AlV$_{2}$As$_{3}$ in P6$_{3}$/mmc, #194 / r2SCAN+rVV10 / net magnetization 0.0 μB per atom
Fe2W2O9 in C2/c / r2SCAN+U / net magnetization 0.0 μB per atom
AlSi3 in P-1 / r2SCAN / net magnetization 0.0 μB per atom
PdGeAs2 in P21/c / r2SCAN+rVV10 / net magnetization 0.0 μB per atom
HfBiYO$_{5}$ in Pbca, #61 / r2SCAN+rVV10 / net magnetization 0.0 μB per atom
CuAlSn2O6 in Pc / r2SCAN+rVV10 / net magnetization 0.0 μB per atom
Zr$_{5}$CaC$_{3}$ in C2/m, #12 / r2SCAN (remark: the magnetic order is undecided) / net magnetization 0.0 μB per atom
Ir$_{3}$ZrRhBi$_{3}$O$_{14}$ in R-3m, #166 / PBEsol / net magnetization 0.0 μB per atom